First-principles data

Compound	Symmetry	Theory	Volumetric mass density [g/cm³]	Decomposition energy (negative if stable) [meV/atom]	Atomisation energy per atom [eV atom⁻¹]	Density of states at the Fermi level [per eV per atom]
FeCo2Ni3Pt3	Pmmm, #47	DFT (r2SCAN)	13.73	12	5.19	0.63